Computed values

Calculations on N2 adsorbed on Ir(111) precovered with 7.8 NH per nm² (1.03 nm² cell) with rev-vdW-DF2 (remark: the layer rearranges into a higher form than its reference, and a lower one may exist) yield a Bader charge on the adsorbate (net) of -0.33 e, a ΔΦ_ads of 0.36 eV and a highest-frequency harmonic mode of the adsorbate of 2054 cm^-1.

With r²SCAN+rVV10, we obtain for AlMe2Cl adsorbed on TiN(111), with a full layer of O in the places of the next N, and H on one O in three (molecular adsorption, coverage 1.08 nm⁻²) (remark: an idealized termination) a Bader charge on the adsorbate (net, positive for electron loss) of 0.12 e and a change in work function on adsorption (ΔΦ) of 1.24 eV.